Calculations on K4V7SbO20 in Pc with r²SCAN+U yield a mass density of 3.30 g/cm3 and an E_hull (compound itself excluded from the hull) of 22 meV per atom. With r²SCAN+U, we obtain for MnGa2O4 in Fd-3m a maximum local magnetic moment of 4.05 Bohr magnetons, a Js of 0.00 T and an energy by which FM order is favored over the best competing order of -24 meV per magnetic atom. Experiment gives it an ordered moment of 3.6 μB (cubic, for Mn, 4.2 K).